Simulation summary

Within LAK, PtCoSi4 [R-3m] (pressure: 16 GPa) is found to have a calculated bandgap energy of 0.0 eV. Within r2SCAN meta-GGA, ZrNb5 [P2/m] (+0.75% uniaxial strain along [010]) is found to have a calculated bandgap energy of 0.0 eV. Within HSE06 hybrid DFT, CdMnSeTe [Cm] is found to have a calculated bandgap energy of 1.6 eV. CdHgBr4 [P-4m2] was studied in PW91, where its calculated bandgap energy equals 1.7 eV. Within HSE06 hybrid DFT, LiCu3O2 [Pn-3m] is found to have a calculated bandgap energy of 0.0 eV. K6MnTe4 [P6_3mc] (without spin polarization) was studied in GGA-PBEsol, where its calculated bandgap energy equals 0.0 eV. PbCdSe2 [P3m1] was studied in DFT-LDA, where its calculated bandgap energy equals 0.8 eV. calcium iodide (CaI2) [Pnnm] was studied in GW (G0W0@PBE), where its calculated bandgap energy equals 5.5 eV. In the lab, CaI2 (P-3m1) shows a band gap of 6.0 eV. Within LAK, zinc-blende aluminum phosphide [F-43m] (+3% uniaxial deformation along [001], cell otherwise fixed) is found to have a calculated bandgap energy of 2.3 eV. In experiments on unstrained AlP (F-43m), the band gap is 2.45 eV (300 K, indirect). K2TaNbO6 [Pmm2] was studied in GGA-PBEsol, where its calculated bandgap energy equals 1.8 eV. Measurements on KTa0.5Nb0.5O3 (alloy) find a band gap of 3.6 eV. RbLiSO [P3m1] was studied in HSE06 hybrid DFT, where its calculated bandgap energy equals 2.0 eV. Within GLLB-SC, Li2TaNbO6 [R-3] is found to have a calculated bandgap energy of 5.3 eV.